[PET-OMat-S (machine-learned potential)] MgPb2Fe2S5 (R3m) (remark: without LO-TO splitting): highest optical phonon frequency at Γ = 282 1/cm
[GGA-PBEsol] Cu3Sn2Pb (R32), in the unit cell of Ir3Sn2Pb (remark: without LO-TO splitting): highest optical phonon frequency at Γ = 174 1/cm
[HSE06] Ta3Tl (P4/mmm), under 1.5 GPa pressure: frequency of the lowest Γ-point optical mode (negative values denote imaginary frequencies) = 111.6 1/cm
[rVV10] Al4SeS5 (Cm): bulk elastic modulus = 43 GPa